DFT results

* CrPtF6 (P-1), spins alternating (001) planes: HISS (remark: doubtful: it includes the strain energy of another functional's geometry) energy difference ΔE relative to the ferromagnetically initialised solution -29.84 meV per Cr atom
* ZrCr2S4 (C2/m), magnetic moments reversed on every other (100) plane: vdW-DF2 (remark: doubtful: it includes the strain energy of another functional's geometry) energy difference ΔE relative to the ferromagnetically initialised solution 43.87 meV per Cr atom
* Ga2Cr2SeS5 (Cm), nonmagnetic calculation: HSEsol (remark: doubtful: it includes the strain energy of another functional's geometry) energy difference ΔE relative to the ferromagnetically initialised solution 2803 meV per Cr atom
* CrRb2Cl2Br2 (I4/mmm), magnetic moments reversed on every other (001) plane: PBEsol+U+SOC (remark: doubtful: it includes the strain energy of another functional's geometry) energy difference ΔE relative to the ferromagnetically initialised solution -14.30 meV per Cr atom
* Pd8Cr (I4/mmm), magnetic moments reversed on every other (110) plane: rVV10 (remark: doubtful: it includes the strain energy of another functional's geometry) energy difference ΔE relative to the ferromagnetically initialised solution -6.24 meV per Cr atom
* CrCdO6I (P-31c), no spin: HSE06 hybrid DFT (remark: doubtful: it includes the strain energy of another functional's geometry) energy difference ΔE relative to the ferromagnetically initialised solution 3117 meV per Cr atom
* Cr3K2CsTe6 (C2/m), magnetic moments reversed on every other (100) plane: PBEsol+SOC (remark: doubtful: it includes the strain energy of another functional's geometry) energy difference ΔE relative to the ferromagnetically initialised solution 85.20 meV per Cr atom
* NbW4CrN6 (P-6m2), spins alternating (10-10) planes: DFT (PBEsol) (remark: doubtful: the cells may be in different spin or electronic states, so their differences needn't come from the stated change) energy difference ΔE relative to the ferromagnetically initialised solution -154.3 meV per Cr atom
* AuPt6Cr (P4/mmm), magnetic moments reversed on every other (100) plane: r2SCAN meta-GGA (remark: doubtful) energy difference ΔE relative to the ferromagnetically initialised solution -52.55 meV per Cr atom
* Cr2LuYO8 (I-4m2), nonmagnetic calculation: WC (remark: doubtful: it includes the strain energy of another functional's geometry) energy difference ΔE relative to the ferromagnetically initialised solution 176.2 meV per Cr atom
* CrAg2Se2F (Pmmn), magnetic moments reversed on every other (010) plane: mBEEF (remark: doubtful: it includes the strain energy of another functional's geometry) energy difference ΔE relative to the ferromagnetically initialised solution 46.15 meV per Cr atom
* layered lithium chromium oxide, magnetic moments reversed on every other (10-11) plane: r2SCAN meta-GGA (remark: doubtful: it includes the strain energy of another functional's geometry) energy difference ΔE relative to the ferromagnetically initialised solution -45.90 meV per Cr atom
* CsRbMgCrH6 (P3m1), no spin: DFT (PBEsol) energy difference ΔE relative to the ferromagnetically initialised solution 893.7 meV per Cr atom
* NbCrSr2O6 (Fm-3m), nonmagnetic calculation: LDA+U (remark: doubtful: it includes the strain energy of another functional's geometry) energy difference ΔE relative to the ferromagnetically initialised solution 2525 meV per Cr atom
* Cr3Te2Se2 (C2/m), magnetic moments reversed on every other (010) plane: OFR2 (remark: doubtful: it includes the strain energy of another functional's geometry) energy difference ΔE relative to the ferromagnetically initialised solution 39.49 meV per Cr atom
* Cs2LiCrH6 (P-3m1), no spin: DFT-LDA energy difference ΔE relative to the ferromagnetically initialised solution 1608 meV per Cr atom